Computed values

We ran PBEsol on hexagonal Mn3IrCu2Al3 (P-62m) (at p = 12 GPa) and found that its electronic density of states near the Fermi level (within about 0.2 eV) is 0.494 states/eV per atom, its spin polarization P close to the Fermi level is -34.33 % and its largest atomic spin magnetic moment is 2.808 μB.
We ran r²SCAN on orthorhombic BiGa2AlN4 (Aem2) and found that its electron effective mass is 0.52 m_e.